1. C21H12OTe2 in #13: r²SCAN+D3(BJ) energy of formation 0.04 eV/atom
2. AsBa2BiHg in #36: r2SCAN meta-GGA energy of formation -1.00 eV/atom
3. Ca2F2Se in #164: DFT-LDA energy of formation -3.32 eV/atom
4. AuCu3Li6 in #5: DFT (PBEsol) energy of formation -0.11 eV/atom
5. Ir3PtSi4Zr2 in #115: vdW-DF2 energy of formation -0.66 eV/atom
6. Co4Ge4TaV3 in #2: r2SCAN meta-GGA energy of formation -0.28 eV/atom
7. NiSe8Zn5 in #216: MACE-MPA-0 (machine-learned potential) energy of formation -0.29 eV/atom
8. Ge3Si10Sn in #160: BLYP (remark: doubtful: it includes the strain energy of another functional's geometry) energy of formation 0.11 eV/atom
9. CN5O2Rb in #9: DFT (PBEsol) energy of formation -0.26 eV/atom
10. AgCa2CuF2S2 in #115: r2SCAN meta-GGA energy of formation -2.23 eV/atom
11. AuF5Mg in #2: RPA@r²SCAN (remark: doubtful: it includes the strain energy of another functional's geometry) energy of formation -2.17 eV/atom
12. Hf4MoGa in P4/mcc: DFT-LDA (remark: doubtful: it includes the strain energy of another functional's geometry) energy of formation -0.14 eV/atom
13. MgZnPbTiO6 in R3: DFT (PBEsol) energy of formation -2.06 eV/atom
14. C10H5ClF2As2OS in #2: r²SCAN+D3(BJ) energy of formation -0.16 eV/atom
15. Au4GaMn in #65: r2SCAN meta-GGA energy of formation -0.20 eV/atom
16. Li3CrO3H3 in R3: RPA@r²SCAN (remark: doubtful: it includes the strain energy of another functional's geometry) energy of formation -1.12 eV/atom
17. Hg2SnGeSb3P in P1: DFT (PBEsol) energy of formation 0.07 eV/atom
18. Bi2BrI3La2O4 in #107: rev-vdW-DF2 energy of formation -2.18 eV/atom
19. AuGaGeSe4 in #82: GAM energy of formation -0.29 eV/atom
20. CoCu3Ni3 in #44: PET-OMat-S (machine-learned potential) energy of formation 0.05 eV/atom
21. BaRh3Sn2 in #191: WC (remark: doubtful: it includes the strain energy of another functional's geometry) energy of formation -0.55 eV/atom
22. TaW3 in #71: LAK (remark: doubtful: it includes the strain energy of another functional's geometry) energy of formation -0.07 eV/atom
23. Au3Ta in #225: MACE-MPA-0 (machine-learned potential) energy of formation 0.06 eV/atom
24. AgCdFSe in #129: optB88-vdW energy of formation -1.00 eV/atom
25. Ga2La3RuZn3 in #189: r2SCAN meta-GGA energy of formation -0.45 eV/atom
26. Pd2Se in P63/mmc: RPA@r²SCAN energy of formation -0.17 eV/atom
27. AgAu4Ba2Sb3 in #115: PET-OMat-S (machine-learned potential) energy of formation -0.58 eV/atom
28. Pd2Ta3 in #139: DFT (PBEsol) energy of formation -0.31 eV/atom
29. Cu6IrNi in #123: HSE06 hybrid DFT (remark: doubtful: it includes the strain energy of another functional's geometry) energy of formation 0.12 eV/atom
30. Co3MoTi4 in #123: LAK (remark: doubtful: it includes the strain energy of another functional's geometry) energy of formation -0.10 eV/atom
31. Ru3NiAl4 in Cmmm: PET-OMat-S (machine-learned potential) energy of formation -0.68 eV/atom
32. CrCsS7Sb2 in #5: r²SCAN+rVV10 (remark: doubtful: it includes the strain energy of another functional's geometry) energy of formation -0.58 eV/atom